DFT results

amorphous oxide with a metal composition of In:Ga:Zn = 5:1:6, 6 Ga atoms, melt-quench model no. 2, without defects; LAK on r2SCAN geometries (remark: such values missed their lab check; a learned potential made the glass); average magnitude of the ⁷¹Ga quadrupole coupling constant C_Q over all Ga atoms: 18.4 MHz; mean gallium-71 quadrupolar coupling magnitude C_Q for the 5 atoms with 4 oxygen nearest neighbours: 17.5 MHz
amorphous oxide with a metal composition of In:Ga:Zn = 2:1:1, 18 Ga atoms, melt-quench model no. 7, without defects; DFT (r2SCAN) (remark: such values missed their lab check; a learned potential made the glass); average magnitude of the ⁷¹Ga quadrupole coupling constant C_Q over all Ga atoms: 17.1 MHz; mean gallium-71 quadrupolar coupling magnitude C_Q for the 15 atoms with 4 oxygen nearest neighbours: 17.6 MHz; mean gallium-71 quadrupolar coupling magnitude C_Q for the 3 atoms with 5 oxygen nearest neighbours: 14.8 MHz
amorphous In-Ga-Zn oxide (In:Ga:Zn = 3:2:1), 24 Ga atoms, defect-free, quenched sample 1; LAK on r2SCAN geometries (remark: such values missed their lab check; a learned potential made the glass); average magnitude of the ⁷¹Ga quadrupole coupling constant C_Q over all Ga atoms: 17.0 MHz; mean gallium-71 quadrupolar coupling magnitude C_Q for the 16 atoms with 4 oxygen nearest neighbours: 18.2 MHz; mean gallium-71 quadrupolar coupling magnitude C_Q for the 8 atoms with 5 oxygen nearest neighbours: 14.5 MHz
low-density a-InGaZnO4 (ρ = 5.24 g/cm³), 24 Ga atoms, melt-quench model no. 2, without defects; r2SCAN with semicore states (remark: such values missed their lab check; a learned potential made the glass); average magnitude of the ⁷¹Ga quadrupole coupling constant C_Q over all Ga atoms: 18.0 MHz; mean gallium-71 quadrupolar coupling magnitude C_Q for the 20 atoms with 4 oxygen nearest neighbours: 18.3 MHz; mean gallium-71 quadrupolar coupling magnitude C_Q for the 4 atoms with 5 oxygen nearest neighbours: 16.6 MHz
amorphous oxide with a metal composition of In:Ga:Zn = 1:2:1, 36 Ga atoms, melt-quench model no. 2, without defects; r2SCAN with semicore states (remark: such values missed their lab check; a learned potential made the glass); average magnitude of the ⁷¹Ga quadrupole coupling constant C_Q over all Ga atoms: 16.8 MHz; mean gallium-71 quadrupolar coupling magnitude C_Q for the 24 atoms with 4 oxygen nearest neighbours: 16.5 MHz; mean gallium-71 quadrupolar coupling magnitude C_Q for the 12 atoms with 5 oxygen nearest neighbours: 17.4 MHz
amorphous Ga2O3, non-defective; HSE06 on r2SCAN geometries (remark: such values missed their lab check; a learned potential made the glass); mean size of the quadrupole coupling C_Q of ⁷¹Ga (highest of 4 quenched samples): 17.8 MHz; scatter (1σ) of the mean size of the quadrupole coupling C_Q of ⁷¹Ga (over 4 quenched samples): 0.6 MHz
amorphous In-Ga-Zn oxide (In:Ga:Zn = 1:3:6), 21 Ga atoms, defect-free, quenched sample 4; HSE06 on r2SCAN geometries (remark: such values missed their lab check; a learned potential made the glass); average magnitude of the ⁷¹Ga quadrupole coupling constant C_Q over all Ga atoms: 15.8 MHz; mean gallium-71 quadrupolar coupling magnitude C_Q for the 16 atoms with 4 oxygen nearest neighbours: 16.2 MHz; mean gallium-71 quadrupolar coupling magnitude C_Q for the 5 atoms with 5 oxygen nearest neighbours: 14.3 MHz
amorphous oxide with a metal composition of In:Ga:Zn = 2:3:1, 36 Ga atoms, melt-quench model no. 2, without defects; HSE06 on r2SCAN geometries (remark: such values missed their lab check; a learned potential made the glass); average magnitude of the ⁷¹Ga quadrupole coupling constant C_Q over all Ga atoms: 16.8 MHz; mean gallium-71 quadrupolar coupling magnitude C_Q for the 23 atoms with 4 oxygen nearest neighbours: 17.6 MHz; mean gallium-71 quadrupolar coupling magnitude C_Q for the 12 atoms with 5 oxygen nearest neighbours: 15.8 MHz
amorphous oxide with a metal composition of In:Ga:Zn = 4:2:3, 16 Ga atoms, melt-quench model no. 6, without defects; DFT (r2SCAN) (remark: such values missed their lab check; a learned potential made the glass); average magnitude of the ⁷¹Ga quadrupole coupling constant C_Q over all Ga atoms: 15.9 MHz; mean gallium-71 quadrupolar coupling magnitude C_Q for the 10 atoms with 4 oxygen nearest neighbours: 17.4 MHz; mean gallium-71 quadrupolar coupling magnitude C_Q for the 6 atoms with 5 oxygen nearest neighbours: 13.3 MHz
amorphous oxide with a metal composition of In:Ga:Zn = 1:3:2, 36 Ga atoms, melt-quench model no. 4, without defects; LAK on r2SCAN geometries (remark: such values missed their lab check; a learned potential made the glass); average magnitude of the ⁷¹Ga quadrupole coupling constant C_Q over all Ga atoms: 16.2 MHz; mean gallium-71 quadrupolar coupling magnitude C_Q for the 30 atoms with 4 oxygen nearest neighbours: 15.6 MHz; mean gallium-71 quadrupolar coupling magnitude C_Q for the 6 atoms with 5 oxygen nearest neighbours: 19.6 MHz
amorphous oxide with a metal composition of In:Ga:Zn = 3:1:2, 12 Ga atoms, melt-quench model no. 7, without defects; r2SCAN with semicore states (remark: such values missed their lab check; a learned potential made the glass); average magnitude of the ⁷¹Ga quadrupole coupling constant C_Q over all Ga atoms: 16.1 MHz; mean gallium-71 quadrupolar coupling magnitude C_Q for the 9 atoms with 4 oxygen nearest neighbours: 15.8 MHz; mean gallium-71 quadrupolar coupling magnitude C_Q for the 3 atoms with 5 oxygen nearest neighbours: 17.1 MHz
amorphous oxide with a metal composition of In:Ga:Zn = 1:4:1, 48 Ga atoms, melt-quench model no. 1, without defects; HSE06 on r2SCAN geometries (remark: such values missed their lab check; a learned potential made the glass); average magnitude of the ⁷¹Ga quadrupole coupling constant C_Q over all Ga atoms: 16.6 MHz; mean gallium-71 quadrupolar coupling magnitude C_Q for the 30 atoms with 4 oxygen nearest neighbours: 16.2 MHz; mean gallium-71 quadrupolar coupling magnitude C_Q for the 15 atoms with 5 oxygen nearest neighbours: 18.4 MHz; mean gallium-71 quadrupolar coupling magnitude C_Q for the 3 atoms with 6 oxygen nearest neighbours: 11.1 MHz